Computed values

Within r²SCAN, Cu substituting for Si at the Σ5 (001) twist grain boundary in diamond-cubic Si (substituting on the most open Si site, charge 0, one solute atom per 1.48 nm²) (remark: not checked against measurements) is found to have an E<sub>seg</sub> relative to a substitutional site in bulk Si (negative if bound) of -0.86 eV.